First-principles data

PBEsol run on BiO₂Sm₂ [I4/mmm] finished: formation energy = -2.48 eV per atom
r²SCAN run on DyCu2Pb2 [I4/mmm] (remark: doubtful: it includes the strain energy of another functional's geometry) finished: formation energy = -0.10 eV per atom
rMS-RPBEl run on ZnPd2In [Fm-3m] finished: formation energy = -0.52 eV per atom
r²SCAN run on ClO₄Sc₂Sm [P4/mmm] finished: formation energy = -3.32 eV per atom
r²SCAN run on SrNiGa6 [P4/mmm] finished: formation energy = -0.42 eV per atom
HSE06 run on As₃BiPd₄Sr₂ [P4̄m2] (remark: doubtful: it includes the strain energy of another functional's geometry) finished: formation energy = -0.83 eV per atom
HSE06 run on AlMgNi₂ [P4/mmm] finished: formation energy = -0.47 eV per atom
BLYP run on Hf8Ru3Au [P4/mmm] (remark: doubtful: it includes the strain energy of another functional's geometry) finished: formation energy = -0.47 eV per atom
PBEsol run on CV₂Zr [Cmcm] finished: formation energy = -0.36 eV per atom
r2SCAN+D3(BJ) run on As₂CuHgLu [P3m1] (remark: doubtful: it includes the strain energy of another functional's geometry) finished: formation energy = -0.55 eV per atom
r²SCAN run on Ga₂SSn₄ [C2/m] finished: formation energy = 0.06 eV per atom
PET-OMat-S (machine-learned potential) run on NiTe₅ [Cmmm] finished: formation energy = -0.03 eV per atom
r²SCAN run on Cs2RbTl3I6 [C2/m] finished: formation energy = -1.36 eV per atom
PET-OMat-S (machine-learned potential) run on PtRh₇ [Fmm2] finished: formation energy = 0.04 eV per atom
vdW-DF-cx run on InB7N8 [Imm2] (remark: doubtful: it includes the strain energy of another functional's geometry) finished: formation energy = -0.68 eV per atom
r²SCAN run on Mg3ZnO4 [R-3m] finished: formation energy = -2.67 eV per atom